Computed values

Calculations on cubic SrLaAgIn (space group F4̄3m) with MACE-MPA-0 (machine-learned potential) yield a formation energy per atom of -0.37 eV atom⁻¹.